{"compound": "TiZrC", "space_group": "R3̄m, No. 166", "method": "PBEsol", "resistivity times mean free path, ρλ (along c) [10⁻¹⁶ Ω m²]": 26.55}
{"compound": "Tl₄I₃Cl", "space_group": "Cm, No. 8", "method": "DD-RSH-CAM", "theoretical band gap [eV]": 2.80}
{"compound": "Sr₂GaSi", "space_group": "Amm2, No. 38", "method": "r2SCAN", "density of states within about 0.2 eV of the Fermi level [states/eV per atom]": 0.380, "mean Fermi velocity [10⁵ m/s]": 3.538, "Drude plasma energy (mean over directions) [eV]": 2.179, "resistivity times mean free path, ρλ (mean over directions) [10⁻¹⁶ Ω m²]": 40.96}
{"compound": "Zr₂NbTaN₄", "space_group": "Pmm2, No. 25", "method": "r2SCAN", "density of states within about 0.2 eV of the Fermi level [states/eV per atom]": 0.406}
{"compound": "HfThCl₈", "space_group": "I4̄m2, No. 119", "method": "HSE06", "theoretical band gap [eV]": 4.61}
{"compound": "normal spinel MgAl₂O₄", "system": "+0.8% uniaxial strain parallel to [110]", "method": "r2SCAN", "energy relative to the unstrained cell [meV/atom]": 0.477, "uniaxial stress, positive in tension [GPa]": 2.256}
{"compound": "V₂MoRu", "space_group": "Fm3̄m, No. 225", "method": "PBEsol", "volume [Å³ per atom]": 13.5}
{"compound": "ZrNb2MoS8", "space_group": "P3m1", "method": "rVV10", "spin polarisation near the Fermi level [%]": -9.62, "shear modulus (Hill average) [GPa]": 21.87, "Young's modulus (Hill average) [GPa]": 57.24, "elastic constant C11 [GPa]": 159.4, "elastic constant C12 [GPa]": 58.40, "elastic constant C13 [GPa]": 11.65}
{"compound": "MoCu₄", "space_group": "I4/m, No. 87", "method": "r2SCAN", "density [g/cm³]": 9.382, "mean distance to the nearest neighbour [Å]": 2.488, "lattice constant a [Å]": 5.653, "lattice constant c [Å]": 3.879, "mean distance from the Cu site to its 12 nearest neighbours [Å]": 2.599}
{"compound": "MgHgZn₂Te₄", "space_group": "Cm, No. 8", "method": "LDA", "mean electron effective mass [electron masses]": 0.08}
{"compound": "PtCu3", "space_group": "Pm-3m", "system": "+2.4% biaxial strain in the (001) plane", "method": "MS2", "density of states within about 0.2 eV of the Fermi level [states/eV per atom]": 0.472, "mean Fermi velocity [10⁵ m/s]": 5.640}
{"compound": "Al₆SbAs₅", "space_group": "Cm, No. 8", "system": "at the lattice parameters of Ga₆SbAs₅", "method": "r2SCAN", "mean distance to the nearest neighbour [Å]": 2.463, "mean distance from the Al site to its 4 nearest neighbours [Å]": 2.508}